Simulation summary

formula & symmetry & theory & theoretical bandgap energy [eV] & measured \\
\hline
FeGeOS & No. 29 & HSE06 & 2.15 & - \\
Nb$_{3}$MnGa$_{2}$C$_{2}$ & No. 156 & r²SCAN & 0.00 & - \\
Ba$_{2}$O(SO$_{4}$) & No. 12 & GW (G0W0 from r2SCAN) & 5.73 & - \\
Mn$_{5}$Co$_{6}$Ge & No. 71 & r²SCAN & 0.00 & - \\
C$_{8}$H$_{7}$N$_{3}$ & No. 14 & HSE06 & 4.41 & - \\
BaRuZnH$_{6}$ & No. 149 & HSE06 & 2.06 & - \\
TlTi$_{2}$Cl$_{6}$ & No. 12 & HSE06 & 0.99 & - \\
C$_{9}$H$_{10}$N$_{2}$O & No. 2 & r2SCAN+rVV10 & 3.12 & - \\
CeTh$_{4}$O$_{10}$ & No. 166 & HSE06 & 3.54 & - \\
Sn$_{5}$W$_{8}$O$_{22}$ & No. 176 & HSE06 & 2.35 & - \\
cubic spinel ZnIn$_{2}$S$_{4}$ & - & HSE06 & 2.36 & band gap = 2.4 eV (spinel, 80 K, photoluminescence and resonant Raman) \\
CaHfIr$_{2}$Al & No. 119 & r²SCAN & 0.00 & - \\
Y$_{2}$TaRu$_{5}$Si$_{2}$ & No. 127 & r²SCAN & 0.00 & - \\
K2NpSbO6 & Fm-3m & HSE06 & 2.10 & - \\
C$_{13}$H$_{13}$ClN$_{2}$OS & No. 2 & HSE06 & 3.49 & - \\
CaCu$_{2}$Au$_{4}$ & No. 139 & HSE06 & 0.00 & - \\